Simulation summary

formula	system	method	remark	result
amorphous Ga-Zn oxide (Ga:Zn = 1:1)	Ga atom (bonded to 4 O at 1.79 to 1.98 Å), defect-free, quenched sample 5	LAK on r²SCAN geometries	such values missed their lab check; a learned potential made the glass	gallium-71 quadrupolar coupling C_Q -25.6 MHz
clean Si₀.₅Ge₀.₅(100)-p(2×2) with buckled dimers	C atom (bonded to 2 H, C and Zn; one of 2 alike) of intact adsorbed ZnEt2, at a coverage of 0.82/nm²	PBEsol ΔSCF on r²SCAN+rVV10 geometries	its lab check passed, but had no case like this; one random arrangement of the alloy; at best metastable, as a reacted form is lower	C 1s binding energy (referenced to the vacuum level of the adsorbate-free surface, calibrated to one measured line) 287.95 eV
monolayer MoS2, with one top S in 16 missing	etch step XeF2(g) → F (held as an anion, near the surface but with no covalent bond to it) + F (on 3 Mo) + Xe (near the surface, with no covalent bond to it) (XeF2 breaking its Xe-F bond), 1.40 nm² cell	r²SCAN+rVV10	-	Δμ⊥ per cell (initial surface → adsorbed products, outward positive) -1.03 e Å
Zn at the coincidence interface of Ru(0001) with O-terminated α-quartz SiO2(0001)	one solute atom per 0.82 nm², matched at 13:4 surface cells, rotated by 13.9°, SiO2 strained by -0.9% and -0.9%	DFT (r2SCAN)	not checked against measurements; an idealized interface, with no sites tried inside the SiO2; may depend strongly on the coverage	minimum segregation energy over all sites, relative to a substitutional site in bulk Ru (negative if bound) -1.28 eV